First-principles data

According to r2SCAN+rVV10, SiMe2(NMe2)2 adsorbed on TiN(111), with a full layer of O in the places of the next N, and H on one O in three (coverage 1.08 per nm², intact) (remark: an idealized termination; at best metastable, as a reacted form is lower in r2SCAN+rVV10) has an energy cost of deforming the surface to its adsorbed geometry of 0.27 eV, a molecular deformation energy on adsorption of 0.18 eV, an interaction term of the adsorption energy, with adsorbate and surface in their deformed geometries of -1.63 eV and a nonlocal vdW term of the adsorption energy of -0.61 eV.
According to scalar-relativistic CCSD(T), the Co + Te system (two neutral atoms in free space) (lowest electronic state found, head-on collision, by centre-of-mass energy) (remark: not checked against measurements) has a distance of closest approach at 3 eV of 1.741 Å, a distance of closest approach at 10 eV of 1.577 Å, a distance of closest approach at 30 eV of 1.366 Å and a distance of closest approach at 100 eV of 1.100 Å.
At the DFT-r2SCAN level, ordered Sn-for-Si substitution (1 per 16 Si sites) in Si (elemental silicon) (No. 227) (neutral Si15Sn cell of symmetry F-43m, in shear on (111) along [11-2], other stresses relaxed) shows a shear stress based on instantaneous area at a shear strain γ of 21% of 7.26 GPa, a shear stress based on instantaneous area at a shear strain γ of 24.5% of 7.70 GPa, a shear stress based on instantaneous area at a shear strain γ of 28% of 8.03 GPa, a shear stress based on instantaneous area at a shear strain γ of 31.5% of 8.22 GPa, a shear stress based on instantaneous area at a shear strain γ of 35% of 8.22 GPa and a shear stress based on instantaneous area at a shear strain γ of 38.5% of 8.23 GPa.
At the r2SCAN + one-dimensional multiphonon theory with HSE06 coupling level, an Ag interstitial defect in monoclinic hafnium dioxide (No. 14) (net spin 0 μB at charge +3 and 1 μB at charge +2) (remark: the host also self-traps holes; the repulsion is overstated; such values missed their lab check badly, and real capture can be far faster) shows a direct multiphonon hole capture cross-section at 300 K, charge state +2 of 4.6e-20 cm².
According to DFT-PBEsol, wurtzite ZnO with Mg on 66.7% of the cation sites (stress-free, one quasi-random Mg32Zn16O48 cell) (remark: not checked against measurements) has an a-axis length of 3.267 Å and a cell parameter c of 5.124 Å.
At the r2SCAN + spin-orbit coupling level, tetragonal YAu2 (No. 139) (remark: not checked against measurements) shows an electron-phonon coupling strength λ of 0.242, an a-axis transport EPC constant of 0.269, a c-axis transport electron–phonon coupling constant of 0.220 and a logarithmic mean phonon energy, ω_log of 9.13 meV.
According to HSE06-D3(BJ) on r2SCAN+rVV10 geometries, a parallel bilayer of CdI2-type ZnCl2 on H-MoTe2 in AbA CaB stacking (sites lettered from the bottom, anions in capitals, strained to a common lattice) (remark: not checked against measurements) has a potential step (top vacuum minus bottom vacuum) of 133.5 mV.
According to transition-state theory on r2SCAN+rVV10, the reaction Hf(NMe2)4 → Hf(NMe2)3* + NMe2* (Hf(NMe2)4 = tetrakis(dimethylamido)hafnium) at a full inhibitor layer of acetylacetone (enol) (bound by Hacac → C5H7O2* + ½ H2; 2.5 per nm²) on bare Ru(0001) (1.57 nm² cell, gas at 10 Pa) (remark: not checked against measurements; from a constrained structure, not a true saddle; other bonds change too; the inhibitors move aside, over an unknown barrier; with estimated vibrations) has a base-10 logarithm of the per-site net rate in s⁻¹ at 150 °C, assuming no competing reactions of -13.2, a base-10 logarithm of the per-site net rate in s⁻¹ at 250 °C, assuming no competing reactions of -12.0 and a base-10 logarithm of the per-site net rate in s⁻¹ at 350 °C, assuming no competing reactions of -11.1.
At the DFT-r2SCAN level, Mg-doped InAs (F-43m, 6.6×10²⁰ cm⁻³, 3.7% of In sites substituted) (periodic array of neutral dopants, at the undoped r2SCAN+rVV10 lattice, no spin-orbit coupling) (remark: the same calculation in HSE06 missed its lab check) shows an absorption-edge blueshift of the pristine host in the rigid-band approximation (RBA) at equivalent hole doping of 0.431 eV, an optical mass m_opt of the pristine host in the rigid-band approximation (RBA) at equivalent hole doping of 0.478 mₑ and an unscreened intraband plasma energy ħω_p of the dopant-free host with the Fermi level rigidly shifted to the same hole density of 1.38 eV.
According to scalar-relativistic Hartree-Fock, the Sc + Ba system (two neutral atoms in free space) (lowest electronic state found, relative to the separate atoms) (remark: not checked against measurements) has an interatomic potential energy U(r) at r = 2 Å of 7.278 eV, an interatomic potential energy U(r) at r = 2.2 Å of 4.356 eV, an interatomic potential energy U(r) at r = 2.4 Å of 2.702 eV and an interatomic potential energy U(r) at r = 2.6 Å of 1.708 eV.
At the ωB97M-V/SMD//B3LYP-D4 level, the aqueous oxidation of the Ge-H bond of GeF3-H by HO2⁻ (3 further explicit waters, etchant at 1 mol/L, multistep oxidation) (remark: this method missed its lab check; probably too high, as this functional overestimates saddles with a long O-O bond) shows an electronic energy of the fifth transition state relative to the separated reactants (H-O forms, Ge-H breaks and O-O breaks) of -32.7 kJ/mol.
At the PBE0-D3(BJ)//ωB97X-D3(BJ) level, the gas-phase dissociative electron attachment e⁻ + GaMe2(nPr) → GaMe2 + nPr⁻ (remark: not checked against measurements) shows an Eth (thermochemical, 0 K) of 3.11 eV.
According to ωB97M-V/SMD//B3LYP-D4 with no outer waters, aqueous [MoO2(H2O)4]²⁺ (distorted octahedral, singlet) has an IAO charge on Mo of 1.93 e, an average IAO charge per water ligand of 0.24 e, an average net charge per oxo ligand from IAO population analysis of -0.44 e and a q_IAO(most positive H) of 0.471 e.
According to DFT-PBEsol, cubic C (carbon) (No. 227) (in tension along [110], other stresses relaxed) (remark: not checked against measurements; in r2SCAN an instability sets in before the peak) has an engineering strain at the peak of the tensile stress–strain curve of 25 %.
At the HSE06 ΔSCF on r2SCAN+rVV10 geometries level, an O atom (in a molecule with no bond to the surface; bonded to H and C; donating an H bond to N) of intact adsorbed HCOOH on amorphous Si3N4 with 4.3 NH2 and 4.3 NH per nm² (coverage 0.86 per nm²) (remark: not checked against measurements; one small patch, and a learned potential made the glass; the surface is metastable, as it has a lower form) shows an O 1s binding energy shift relative to O bonded to H and C in gas-phase HCOOH of -3.73 eV.
At the vdW-DF2 level, BH3 adsorbed on bare W(110) (coverage 0.88 per nm², intact) (remark: the same calculation in r2SCAN+rVV10 missed its lab check; counts from the monomer, though the vapour can be largely dimers) shows a ΔE_ads (negative means binding) of -2.12 eV.
According to B3LYP-D4/C-PCM with 12 explicit outer waters, the aqueous [TiOCl(H2O)4]⁺ ion (octahedral, singlet) has a Ti–Cl bond length (avg.) of 2.351 Å, an average titanium–oxo bond length of 1.639 Å, a mean titanium–oxygen distance for inner-sphere water ligands of 2.191 Å, a number of hydrogen bonds donated to outer-sphere water molecules of 8 and a no. of H-bonds accepted from outer H₂O of 2.
According to DFT-r2SCAN, GaAs (F-43m) with a substitutional boron concentration of 1.4×10²¹ cm⁻³ (6.25% of the gallium sublattice) (periodic array of neutral dopants, at the undoped r2SCAN lattice, site symmetry -43m) (remark: not checked against measurements) has a ⟨dNN⟩ around B of 2.178 Å, a B off-centering distance of 0.00 Å and an average nearest-neighbor distance of the replaced atom in the undoped crystal of 2.454 Å.
According to ωB97M-V//ωB97X-D3(BJ), the dissociation of gaseous SbO2(OH)⁺ into SbO(OH) and O⁺ (remark: not checked against measurements) has a dissociation energy (T = 0 K) of 5.00 eV.
According to a mean-field microkinetic model on optB88-vdW//rev-vdW-DF2 (worse than guessing on published processes), the thermal ALD sequence of Ti(C6H6)2 followed by Al(CH3CH(CH2)CH3)3 for Al3Ti growth on (110)-oriented, Al-terminated Al3Ti (doses: 10 Pa for 2 s then 100 Pa for 10 s, with 5 s purges) (remark: this model missed its lab check; the model has no sink for the precursor's carbon, so any that stays limits growth; the cycles deposit an excess of the co-reactant's metal, with solid C favoured; the co-reactant alone keeps depositing its own metal) has a net per-cycle Al growth at 300 °C of 130 atoms/nm² and a net per-cycle Ti growth at 300 °C of 0.00 atoms/nm².
According to r2SCAN ΔSCF on r2SCAN+rVV10 geometries, a C atom (in C3H7Cl2HfO; bonded to H, O and 2 C) of the adsorbed product of the step O-HfCl3* + iPrOH → O-HfCl2(OiPr)* + HCl (earlier: HfCl4 binds at O-H and loses Cl as HCl) on α-cristobalite SiO2(101) with 4.9 single silanols per nm² (coverage 0.61 per nm²) (remark: not checked against measurements; the product may have lower forms) has a core-level C 1s binding-energy shift (relative to C bonded to H, O and 2 C in gaseous iPrOH) of -0.30 eV, an initial-state part of the C 1s shift (relative to C bonded to H, O and 2 C in gaseous iPrOH) of 0.58 eV and a final-state (screening) part of the C 1s shift (relative to C bonded to H, O and 2 C in gaseous iPrOH) of -0.88 eV.
At the PBE0-D3(BJ)/SMD//B3LYP-D4 level, the H3PO4-promoted aqueous-phase hydrolysis of the Si-O linkage in the Si(OSiH3)F2-OSiH3 cluster representing SiO2 (3 further explicit waters, etchant at 1 mol/L, associative path) (remark: this method missed its lab check; the change with temperature is unreliable) shows a log10 of the per-bond transition state theory rate in s⁻¹ at 80 °C in 1 M etchant of 2.7 and a log10 of the per-bond transition state theory rate in s⁻¹ at 160 °C in 1 M etchant of 2.5.
According to rev-vdW-DF2//r2SCAN+rVV10, the reaction OH(surface) + 1/2 Br2(g) → Br(surface) + 1/2 O2(g) + 1/2 H2(g) on (010) surface of β-Ga2O3, hydroxylated with 5.8 terminal and 5.8 bridging OH groups per nm², following replacement of 5.8 of these groups per nm² with bromine atoms (1.37 nm² cell) (remark: not checked against measurements) has a mean differential reaction energy over the range from zero to this coverage of 1.54 eV.
According to LDA on r2SCAN+rVV10 geometries, a free-standing (-111) film of 6 cation layers cut from monoclinic (P21/c) HfO2 (bare, doped with 1 Be for Hf and 1 O vacancy per 44 Å² cell, dopants in the second cation layer) (remark: not checked against measurements) has a solution energy (taking up wurtzite BeO and giving off monoclinic HfO2) of 3.008 eV per Be and a change in the vacuum level difference across the slab relative to the undoped slab (surface closer to the dopants minus surface farther away) of -0.03 eV.